Simulation summary

At the DFT (r2SCAN) level, orthorhombic Be2Ge5N8 (Pnma) shows a net magnetization of 0.00 μB per atom.

At the rev-vdW-DF2 level, rhombohedral As2I2Mg (R-3m) shows a net magnetization of 0.00 μB per atom.